cadmium diphosphide (space group #14) by PBE+D3 (remark: doubtful: it includes the strain energy of another functional's geometry) => heat of formation -0.14 eV/atom
CrCoB2 (space group #38) by DFT (PBE) => heat of formation -0.38 eV/atom
LaScGa2O6 (space group #121) by DFT (PBEsol) => heat of formation -2.63 eV/atom
InGaBi2 (space group #123) by LAK (remark: doubtful: it includes the strain energy of another functional's geometry) => heat of formation 0.28 eV/atom
Cs2FeCdSi6N6 (space group #225) by DFT (PBEsol) (remark: doubtful: it includes the strain energy of another functional's geometry) => heat of formation 0.44 eV/atom
Pt2SSe3, 2D sheet by DFT (PBE) (remark: doubtful: it includes the strain energy of another functional's geometry) => heat of formation -0.36 eV/atom
Sr3In3Si2TaO14 (space group #150) by DFT (PBEsol) => heat of formation -2.58 eV/atom
SnC4Si (space group P3m1) by DFT (PBE) => heat of formation 0.91 eV/atom
Co2Pd (space group Cmcm), spins ferromagnetic by DFT (PBEsol) => heat of formation 0.08 eV/atom
rock-salt chromium nitride (space group #225) by DFT (PBE) (remark: not the ground state) => heat of formation -0.33 eV/atom; vs measured: formation enthalpy -121 kJ/mol, or -0.627 eV/atom (298 K)
AuCuSn2 (space group #156) by DFT (PBE) => heat of formation -0.12 eV/atom
GST124, 2D sheet by revTPSS => heat of formation -0.10 eV/atom
KCaWNbO6 (space group #216) by TPSS => heat of formation -2.42 eV/atom
AgLiTa2O6 (space group #65) by DFT (PBE) => heat of formation -2.31 eV/atom
zinc silicon nitride (space group #166) by DFT (PBEsol) (remark: doubtful) => heat of formation -0.47 eV/atom
Ti3CN2 (space group Cmcm) by DFT (PBEsol) => heat of formation -1.60 eV/atom
GeBi2SeTe3 (space group #44) by DFT (PBEsol) => heat of formation -0.08 eV/atom
YInGaAs3 (space group #12) by LAK (remark: doubtful: it includes the strain energy of another functional's geometry) => heat of formation -0.37 eV/atom
Ru3NiGeSi3 (space group #6) by r2SCAN meta-GGA (remark: doubtful: it includes the strain energy of another functional's geometry) => heat of formation -0.48 eV/atom
LuSr2VO6 (space group P4/mmm) by DFT (PBE) => heat of formation -2.83 eV/atom
WSeTe (space group #160) by DFT-LDA => heat of formation -0.31 eV/atom
Pd3TeO6 (space group #146) by DFT (PBE) (remark: doubtful: it includes the strain energy of another functional's geometry) => heat of formation -0.31 eV/atom
Ge4SSe3 (space group #8) by PET-MAD-S 1.6 (machine-learned potential) (remark: doubtful: it includes the strain energy of another functional's geometry) => heat of formation -0.19 eV/atom
CdMgSSe (space group #25) by DFT (PBEsol) => heat of formation -0.95 eV/atom
ReMoS2Se2 (space group P3m1) by PET-MAD-S 1.6 (machine-learned potential) (remark: doubtful: it includes the strain energy of another functional's geometry) => heat of formation -0.53 eV/atom
InGaPSb (space group P3m1) by DFT (PBEsol) => heat of formation -0.10 eV/atom
quadruple perovskite calcium copper ruthenate by vdW-DF-C09 (remark: doubtful) => heat of formation -1.35 eV/atom
HfNb2N3 (space group Immm) by SevenNet-0 (machine-learned potential) => heat of formation -1.24 eV/atom
Ti2TaWCo8 (space group #156) by DFT (PBE) => heat of formation -0.20 eV/atom
Nb5P6 (space group #193) by DFT (PBEsol) (remark: doubtful: it includes the strain energy of another functional's geometry) => heat of formation -0.75 eV/atom
HfVS4 (space group P-4m2) by DFT (PBEsol) => heat of formation -0.92 eV/atom
NbSbI (space group #160) by PBE+D3(BJ) => heat of formation -0.13 eV/atom